DFT results

Cl2GeP2Zn2 [C2, No. 5], two-dimensional structure, 1 layer by PBEsol+D3(BJ) (remark: doubtful) → ionization potential (IP) 4.9 eV
NaH (sodium hydride) [Fm-3m, No. 225], (110) face, 8.5 Å film by DFT-PBEsol → ionization potential (IP) 4.0 eV
ordered Mg0.8Cd0.2S(11-20) surface [R3m, No. 160], 4.1 Å film by revTPSS → ionization potential (IP) 6.6 eV
beta-silicon nitride(0001) surface [P6_3/m, No. 176], 7.3 Å film by PBE+D3 → ionization potential (IP) 5.7 eV
tetragonal strontium tungstate(001) surface, 5.9 Å film by HSE06@PBE → ionization potential (IP) 8.3 eV
BiAsSeTe2 [R3m], sheet, 1 layer by DFT-r2SCAN (remark: doubtful) → ionization potential (IP) 5.2 eV
beta-silicon carbide(110) surface, 9.3 Å film, hydrogen-capped by DFT-r2SCAN → ionization potential (IP) 5.3 eV
AgCl, (001) film, about 11 Å thick by r2SCAN+rVV10 → ionization potential (IP) 5.6 eV
zinc-blende indium arsenide(110) surface, 4.3 Å film by DFT-PBEsol → ionization potential (IP) 5.1 eV; vs experiment: ionisation energy = 5.31 eV (single crystal, (110) face, 2.5e+15 carriers per cm³, 300 K, photoelectric emission)
ordered Ge0.5Si0.5O2(100) surface [Cmmm, No. 65], 12.1 Å film by PBE+D3(BJ) → ionization potential (IP) 8.0 eV
KMo3S3(0001) surface [P6_3/m, No. 176], 8.8 Å film by DFT (LDA) → ionization potential (IP) 4.7 eV
BGaP2(11-20) surface [P3m1, No. 156], 5.2 Å film by DFT-HSE06 → ionization potential (IP) 5.7 eV
CdMgSSe(11-20) surface [P3m1, No. 156], 6.2 Å film by RPBE+D3 → ionization potential (IP) 5.9 eV
SiO2 (silica), film with its surfaces parallel to the (001) planes, about 9 Å thick, with Se for the outermost O by PBE+D3 → ionization potential (IP) 6.4 eV
Hf2SSe2Te, two-dimensional structure by HSEsol → ionization potential (IP) 5.5 eV
InGaZnO4 [R3m], (11-20) surface, 8.3 Å film by DFT-PBEsol → ionization potential (IP) 6.1 eV